Computed values

* substrate-free ZrO₂ film with a thickness of 6 cation layers, cut parallel to the (001) plane of the polar Pca21 crystal, polar axis along c, under +1.5% biaxial strain, clean surfaces labeled by the as-cut polarization: r2SCAN+rVV10 (remark: this method missed its lab check; the film left that phase as it relaxed, and what it became depends on the search) change from the bulk in the spacing between cation layers 1 and 2 (counted from the polarization's positive face) -11.2 %, change from the bulk in the spacing between cation layers 2 and 3 (counted from the polarization's positive face) 12.0 %, change from the bulk in the spacing between cation layers 3 and 4 (counted from the polarization's positive face) -9.5 %, change from the bulk in the spacing between cation layers 4 and 5 (counted from the polarization's positive face) 12.0 %, change from the bulk in the spacing between cation layers 5 and 6 (counted from the polarization's positive face) -11.2 %
* freestanding (1̄01)-oriented monoclinic HfO₂ (P21/c) thin film with a thickness of 8 cation layers, with 3 NH in place of 3 O per face in a 35 Å² surface unit cell: r2SCAN+rVV10 (remark: not checked against measurements) change from the bulk in the spacing between cation layers 1 and 2 (counted from the surface, mean of both faces) -20.8 %, change from the bulk in the spacing between cation layers 2 and 3 (counted from the surface, mean of both faces) 2.2 %, change from the bulk in the spacing between cation layers 3 and 4 (counted from the surface, mean of both faces) 1.7 %, change from the bulk in the spacing between cation layers 4 and 5 (counted from the surface, mean of both faces) 0.9 %